PET-MAD-S 1.6 (machine-learned potential) run on FHMg4N2 (space group Imma) (remark: doubtful: the cell and its end members may not have kept one structure) finished: energy relative to the composition-weighted average of Mg2NF and Mg2NH in their Fd-3m forms = 4.546 meV per atom
HSE06 hybrid DFT run on Mg8N4HF3 (space group R-3m) (remark: doubtful: the cell and its end members may not have kept one structure) finished: energy relative to the composition-weighted average of Mg2NF and Mg2NH in their Fd-3m forms = 2.776 meV per atom